DFT results

At the PET-OMAD-S (machine-learned potential) level, GaFeY (P4/nmm, No. 129) (+2% biaxial strain in the (110) plane) shows a V/N of 18.9 Å³ per atom.